Calculated properties

When gallium on the zinc site in Ta4ZnC2P [P-6m2, #187] (1-in-4 replacement) is calculated with DFT-PBEsol, the substitution energy is -0.67 eV.
When hafnium on the bismuth site in Ba2ScBiO6 [Fm-3m, #225] (1-in-4 replacement) is calculated with DFT-r2SCAN (remark: doubtful), the substitution energy is -6.66 eV.
When platinum on the silver site in MgIrAgIn [F-43m, #216] (1-in-8 replacement) is calculated with PET-MAD-S 1.6 (machine-learned potential), the substitution energy is -0.95 eV.
When calcium on the magnesium site (10-fold site) in Mg5YPt [Cmcm, #63] (1-in-30 replacement) is calculated with AM05 (remark: doubtful: it includes the strain energy of another functional's geometry), the substitution energy is 0.14 eV.